a-InGaZnO$_{4}$ at a low density of 5.24 g/cm³, O atom (of a hydroxyl; neighbours Ga at 1.86 Å (which has 4 O), Zn at 1.92 Å (4 O); H at 0.982 Å; 0.98 Å from the defect) at interstitial H (charge +1; as a hydroxyl; nearest metals Ga at 2.4 Å, Zn at 2.4 Å, In at 3.1 Å, Ga at 3.3 Å and Ga at 3.3 Å) | HSE06 ΔSCF on r²SCAN geometries (remark: a learned potential made the glass; without the cell's charged background, about 0.2 eV higher per unit of positive charge) | O 1s XPS binding energy shift vs. the mean over O atoms in the defect-free film: 1.60 eV
EtCOOH adsorbed on amorphous SiO2 with 4.1 Si-CH3 per nm², coverage 0.69 per nm², intact | HSE06-D3//r²SCAN+rVV10 (remark: not checked against measurements; one small patch, and a learned potential made the glass; at best metastable, as a reacted form is lower in r2SCAN+rVV10) | adsorption energy, negative when adsorption is favourable: -0.65 eV